DFT results

Q: What does r²SCAN give for Ir2Ti in Cmmm, orthorhombic?
A: The mean atoms-in-molecules (AIM) basin volume for Ti is 8.7 Å³ and the mean atoms-in-molecules (AIM) basin volume for Ir is 17.4 Å³.